Computed values

gaseous Ir(SiH3)(CO)4, name: tetracarbonyl(silyl)iridium | ωB97X-D3(BJ) | Ir-Si distance: 2.442 Å | shortest Ir-C distance (center to ligand): 1.939 Å | longest Ir-C distance (center to ligand): 1.975 Å | smallest C-Ir-C angle: 97 degrees | largest C-Ir-C angle: 119 degrees | smallest C-Ir-Si angle: 83 degrees